First-principles data

compound  system  theory  remark  shortest bond length between an O atom of the adsorbate and an Si atom of the surface [Å]
RuO4 adsorbed on bare CoSi2(111), ending in a Si-Co-Si trilayer  coverage 0.91 per nm², intact  vdW-DF2  may include a relaxation of the slab itself; partly dissociated, with a bond stretched by over 18%; at best metastable, as a reacted form is lower in r2SCAN+rVV10; a bond of the surface opens  1.62